DFT results

Calculations on a rearranged form of hydroxylated hexagonal La2O3(0001), with OH, after adsorbing 3.3 HCl per nm² (1.20 nm² cell) with r²SCAN+rVV10 (remark: a rebuilt layer, which a real surface needn't reach; from a provisional projection) yield a mean ICOHP per Cl-La bond, added Cl with 2 La neighbors of -2.48 eV and an ICOBI_avg (Cl–La) for added Cl with 2 Cl–La bonds of 0.41.